Task: estimate the r²SCAN result for Fe₅CoGa₂ (0 4 1) (space group Pbam, #55).
Answer: O adsorption energy (r2SCAN) -0.644 eV

Task: estimate the r²SCAN result for V₂Mn₄Al₃ (0 0 1) (space group I4/mmm, #139) (slab: large).
Answer: O adsorption energy (r2SCAN) -1.404 eV

Q: What does r²SCAN give for Mn₂FeAl₃ (1 0 3) (space group P4/mmm, #123)?
A: The O adsorption energy (r2SCAN) is -1.28 eV, the C adsorption energy (r2SCAN) is 2.70 eV and the E_ads(C) − E_ads(O) (r2SCAN) is 3.98 eV.

Q: What does r²SCAN give for BiRu₂O₆ (0001) (space group P3̄1m, #162)?
A: The O adsorption energy (r2SCAN) is 2.106 eV, the r2SCAN-calculated adsorption energy E_ads for OOH is 3.72 eV and the ΔE(O*) − ΔE(OOH*) computed with r2SCAN is -1.61 eV.

Q: What does r²SCAN give for the (0001) surface of Zr3GaC2 (space group P63/mmc)?
A: The O adsorption energy (r2SCAN) is -3.558 eV.

Task: estimate the r²SCAN result for the (10-11) surface of RbTiSe2 (space group R-3m) (slab: large).
Answer: O adsorption energy (r2SCAN) -1.284 eV, r2SCAN-calculated adsorption energy E_ads for OOH 2.10 eV and ΔE(O*) − ΔE(OOH*) computed with r2SCAN -3.38 eV

Q: What does r²SCAN give for the (101) surface of TaFeSi (space group Pnma)?
A: The O adsorption energy (r2SCAN) is -2.595 eV.

Q: What does r²SCAN give for L12 Fe₃Ge (1 1 1)?
A: The O adsorption energy (r2SCAN) is -0.82 eV, the N adsorption energy (r2SCAN) is -0.32 eV and the E_ads(N) − E_ads(O) (r2SCAN) is 0.505 eV.